First-principles data

| Compound | Symmetry | Case | Theory | Remark | Result |
|---|---|---|---|---|---|
| F-43m InSb host with cadmium incorporated at 1.56% of the indium lattice positions (2.3×10²⁰ cm⁻³) | - | ordered neutral dopants, r2SCAN+rVV10 lattice parameters of the pristine host, spin-orbit coupling neglected | LAK on r2SCAN geometries | not checked against measurements | distance of the Fermi level below the top of the valence band when as many holes are added to the undoped host's rigid bands 0.126 eV; density of states at E_F with the host bands unperturbed and E_F shifted to give the same hole concentration 2.8e+21 per eV per cm³ |
| lone S ad-atom directly on AlN(10-10), with no layer in between | - | - | transition-state theory on rev-vdW-DF2 with r2SCAN+rVV10's prefactor | the same calculation in r2SCAN+rVV10 missed its lab check on barriers; assumes that the spin changes freely along the path | single-path hopping rate in the second most favorable direction at 25 °C 2.7e-15 s⁻¹; single-path hopping rate in the second most favorable direction at 100 °C 1.2e-09 s⁻¹; single-path hopping rate in the second most favorable direction at 250 °C 0.0031 s⁻¹; single-path hopping rate in the second most favorable direction at 400 °C 11 s⁻¹ |
| amorphous In-Ga-Zn oxide (In:Ga:Zn = 4:1:1) | - | O atom (bonded to 3 In and 1 Zn; 3.01 Å from the defect) at an O vacancy (charge 0; the missing O was bonded to 3 In; nearest metals In at 1.5 Å, In at 2.3 Å, In at 2.8 Å, In at 3.8 Å and In at 3.9 Å) | DFT-r2SCAN | such values missed their lab check; a learned potential made the glass; includes a lasting rearrangement of the glass | nuclear quadrupole coupling constant C_Q of ¹⁷O 2.01 MHz; asymmetry parameter η of the electric field gradient tensor 0.07 |
| the reaction PF* → F* + P* on Si-terminated Mo5Si3(110) | - | - | optB88-vdW//rev-vdW-DF2 | the same calculation in rev-vdW-DF2 missed its lab check | activation barrier relative to the adsorbed reactant 0.18 eV |
| amorphous phase of CaMgSi2O6 | - | reaction Si-O + HF → Si-F + H-O of one molecule with one Si-O bond, one representative 1.67 Å bond, the attacked silicon having 4 O neighbours and the leaving O having 2 Si and 1 Ca neighbours at 88° and 111° from the bond, pre-reaction complex | r2SCAN+rVV10 | a learned potential made the glass; other bonds change too | Si–O distance (attacked atom to leaving atom) 1.68 Å; distance between the attacked Si and the F of the molecule 3.59 Å; r(F_mol···H_transferred) 1.05 Å; interatomic distance between the departing O and the migrating H 3.12 Å |
| amorphous Ga-Zn oxide (Ga:Zn = 5:1) | - | O atom (of those within 4 Å) whose 1s level changes most at an O vacancy holding one H (charge -1; with two electrons trapped on metals) | LAK ΔSCF on r2SCAN geometries | not checked against measurements; a learned potential made the glass; without the cell's charged background, about 0.2 eV higher per unit of positive charge; some sites include a lasting rearrangement of the glass | mean shift in O 1s core-electron binding energy (ΔCEBE) across 27 sites, measured from the oxygen average in the defect-free film -0.47 eV; minimum ΔE_B(O 1s) over 27 sites, referenced to the mean for O in the defect-free film -1.59 eV; ΔBE(O 1s) relative to the O mean in the defect-free film (max of 27 sites) 0.45 eV; site-averaged O 1s CLS in 2-fold gallium coordination (4 sites, site BE minus mean O BE in the defect-free film) -1.15 eV; O 1s XPS binding energy shift from the oxygen average of the defect-free film, mean of the 4 sites coordinated to 2 Ga and 1 Zn -0.69 eV; site-averaged O 1s CLS in 3-fold gallium coordination (15 sites, site BE minus mean O BE in the defect-free film) -0.31 eV |
| (10-10) face of β-Si3N4 (4.5 NH2 + 4.5 NH per nm²) after adsorption of 1.5 HCl per nm² | - | surface unit cell of 1.32 nm² | r2SCAN+rVV10 | - | vacuum-referenced VBM of the slab's upper half -5.37 eV; E_LUMO − E_vac for the upper half of the slab -1.39 eV |
| reaction Al(CH3)* → Al* + CH3* on Al-terminated γ-TiAl(110) precovered with 15.3 Al per nm² | - | 1.37 nm² surface supercell | RPBE//rev-vdW-DF2 | - | activation barrier relative to the adsorbed reactant 0.75 eV; E_TS − E(separately adsorbed products) 0.80 eV; TS energy shift, covered minus clean surface, gas-referenced -0.43 eV |
| YAl3N4 | Cm | platinum substitutional on aluminum (Pt_Al), ordered alloy, Wyckoff position 2a, coordinated by 4 N at an average distance of 1.95 Å | DFT-HSE06 | - | highest stable charge state 3 e; lowest value of q among the stable charge states -3 e |
| 4H-SiC | - | boron-sulfur pair (B_Si–S_C), 4H polytype, charge 0, spin 1/2, on the hexagonal site of C and the hexagonal site of Si, about Cs symmetry, nucleus: B with 3 C at 1.69 Å and 1 S at 2.09 Å, part of the defect, 3.61 Å from the atom with the most spin | DFT-HSE06 | the cell is far too small for this state; sensitive to the k-mesh; in a test radical the isotropic part was over 25% off the all-electron value | isotropic ¹¹B hyperfine coupling constant 0.15 MHz; A_dip(¹¹B) (A∥ = A_iso + 2A_dip) 0.13 MHz |
| bixbyite In2O3 | Ia-3 | zinc-fluorine pair (Zn_In–F_i), charge -1, spin 1/2, on the In site with 6 O at a mean 2.18 Å, about C1 symmetry, nucleus: In with 6 O at 2.11 to 2.24 Å, 3.53 Å from the atom with the most spin | DFT-HSE06 | - | e²Qq/h of ¹¹⁵In 127 MHz; η_Q 0.88; spin density integrated over the atom's Voronoi cell -0.001 electrons; integrated s spin density inside the atomic PAW sphere -0.001 electrons; site-projected net spin of p character (PAW sphere) -0.001 electrons |
| Ni at the fcc Cu Σ13(431)[-111] STGB | - | on Cu sites, solute coverage 3.07 atoms/nm² | LAK + Landauer transport | the same calculation in r2SCAN missed its lab check on pure metals' clean boundaries; the solute hardly binds there; the solute's site lies off the boundary plane; may not be converged | additional specific resistance due to the solute 0.041 fΩ m²; resistance–area product (RA) 0.188 fΩ m²; ⟨R⟩, average electron reflection probability 17.8 %; Landauer conductance per unit area 0.9493 ×10¹⁵ S/m² |
| 2H-MoS2 | P63/mmc | nitrogen-selenium pair (N_S–Se_S), 2H, measured lattice constants, charge state 0, point group C1 | DFT-HSE06 | - | mean N–Mo distance (defect N to 3 Mo neighbours) 1.994 Å |
| CO-precovered (3.0 nm⁻²), Si-terminated Mo3Si(110) with adsorbed SiHI2 | - | 1.35 nm² surface supercell | rev-vdW-DF2 | - | net charge of the adsorbed species by Bader analysis -0.22 e; adsorption-induced work function shift Δφ -0.21 eV; upper end of the adsorbate's harmonic vibrational spectrum 2068 cm^-1 |
| polar orthorhombic Hf0.5Zr0.5O2 (space group Pca2₁) | - | (101) layer under equibiaxial strain of +2%, one Hf16Zr16O64 special quasi-random cell, domain-wall-free switching through Pbcm with oxygen displaced across the cation layers | DFT-PBEsol | the same calculation in r2SCAN+rVV10 missed its lab check; real films switch at far lower fields | ideal coercive field from the steepest point of the switching energy profile, forward 17.9 MV/cm; intrinsic coercive field from max. dE/dP along the path, backward switching 17.9 MV/cm |
| silanol-terminated SiO2 (α-cristobalite, (101) face) with 4.9 single ≡Si–OH sites per nm² | - | Si atom (in C10H28GeO2SbSi2; bonded to 3 C and Sb; one of 2 alike) of the adsorbed product of the step O-Ge(OEt)3* + Sb(SiMe3)3 → O-Ge(OEt)2(Sb(SiMe3)2)* + SiMe3(OEt) (earlier: Ge(OEt)4 binds at O-H and loses OEt as EtOH), adsorption density 0.61 nm⁻² | HSE06 ΔSCF on r2SCAN+rVV10 geometries | its lab check passed, but had no case like this; the product may have lower forms; less sure, as electrons probably drifted into a level that the hole pulls down | E_B(Si 2p3/2) (adsorbate-free surface E_vac = 0, calibrated to one experimental line) 105.88 eV; XPS chemical shift of Si 2p3/2 from the substrate component -2.81 eV |
| a-In-Ga-O (cation ratio In:Ga = 1:1) | - | O atom (neighbours Ga at 1.90 Å (which has 4 O), Ga at 1.97 Å (3 O), In at 2.13 Å (5 O), In at 2.24 Å (4 O); 3.14 Å from the defect) at an O vacancy holding one H (charge -1; as H on metal; the missing O was bonded to 1 In and 2 Ga; nearest metals Ga at 2.0 Å, Ga at 2.2 Å, In at 2.3 Å, In at 2.8 Å and In at 3.5 Å) | DFT-r2SCAN | such values missed their lab check; a learned potential made the glass; metals trap two of the electrons, and in HSE06 such forms are almost never as stable as charge +1; includes a lasting rearrangement of the glass | nuclear quadrupole coupling constant C_Q of ¹⁷O 2.27 MHz; asymmetry parameter η of the electric field gradient tensor 0.37 |
| Si–O bond cleavage in Si(OSiH3)(OH)2-OSiH3 (a cluster model of SiO2) by HF2⁻ in aqueous solution | - | 6 additional explicit water molecules, 1 M etchant, associative mechanism | r2SCAN-D4/SMD//B3LYP-D4 | this method missed its lab check; the change with temperature is unreliable | common logarithm of the transition-state theory (TST) rate per bond per second in 1 molar etchant at 80 °C 5.9 |
| monoclinic ZrO2 | P21/c | Al on Zr's site next to C on O's site, charge +1, on the O site with 3 Zr at 2.05 to 2.16 Å, atom: C with 2 O at 1.44 to 1.49 Å, 1 Al at 1.92 Å and 1 Zr at 2.39 Å, part of the defect | HSE06 ΔSCF on r2SCAN geometries | such values missed their lab check | C 1s core-level shift with respect to the carbon interstitial in the +4 charge state -7.73 eV |
| silicon vacancy on the (10-11)-oriented surface of R-3m-structured CaSi2 with both Ca and Si in the terminating layer | - | bulk-terminated, minimum-surface-energy termination | RPBE | the same calculation in r2SCAN missed its lab check on pure metals' adatoms; a lower path may exist; may depend on the cell's size; may not be converged with the cell's size; uses lower magnetic states in which it wasn't relaxed; this ideal face wouldn't be stable in equilibrium | migration energy perpendicular to [010] 2.60 eV; Q_⊥ (E_f + E_m) for diffusion perpendicular to [010], stoichiometric crystal at 300 °C 3.05 eV |
| a-Ga-Zn-O (cation ratio Ga:Zn = 2:1) | - | Ga atom (bonded to 4 O; 3.23 Å from the defect) at interstitial H (charge -1; as H on metal; nearest metals Ga at 1.6 Å, Ga at 2.5 Å, Zn at 2.6 Å, Ga at 2.9 Å and Ga at 3.1 Å) | DFT-r2SCAN | not checked against measurements; a learned potential made the glass; usually not the lowest form at this charge; without the cell's charged background, about 0.2 eV higher per unit of positive charge; with the core hole its sign may differ | ΔE_B(Ga 1s, initial state) with respect to the pristine-film Ga average -0.30 eV; change in the atom's initial-state Ga 1s binding energy on introducing the defect -0.05 eV |
| monoclinic HfO2 | - | vacancy-hydrogen pair (V_O–H_i), oxygen site having 4 hafnium neighbours, mean distance 2.20 Å, excess of spin-up over spin-down worth 0 μB at charge -1 and 1 μB at charge -2 | DD-r2SCAN | such values missed their lab check | energy released on relaxing charge state -1 from the equilibrium geometry of charge state -2 to its own 0.82 eV; HR factor, q = -1, starting at the q = -2 geometry 22; effective mode energy in charge state -1, one-dimensional -1/-2 configuration coordinate 29 meV; energy released on relaxing charge state -2 from the equilibrium geometry of charge state -1 to its own 0.74 eV; HR factor, q = -2, starting at the q = -1 geometry 19; effective mode energy in charge state -2, one-dimensional -1/-2 configuration coordinate 29 meV |
| the reaction CH2C* → CH2* + C* on Al/Cu-terminated θ-CuAl2(101) | - | - | harmonic transition-state theory on RPBE//rev-vdW-DF2 | the surface itself rearranges | log10 of the forward rate constant in s⁻¹ at 200 °C -5.5; log10 of the forward rate constant in s⁻¹ at 300 °C -2.2; log10 of the forward rate constant in s⁻¹ at 400 °C 0.1; base-10 logarithm of the per-site reverse rate constant in s⁻¹ at 300 °C and unit coverages 2.3 |
| wurtzite GaN | P63mc | Ge on Ga's site next to Li on Ga's site, charge 0, spin 1/2, about Cs symmetry, nucleus: Ga with 4 N at 1.94 to 1.96 Å, 4.36 Å from the atom with the most spin, mean of 2 alike | DD-PBE0 on HSE06 geometries | the isotropic part lacks core polarization | isotropic hf interaction constant a of ⁶⁹Ga -6.54 MHz; b(⁶⁹Ga) (axial hf term, A∥ = a + 2b) 0.89 MHz |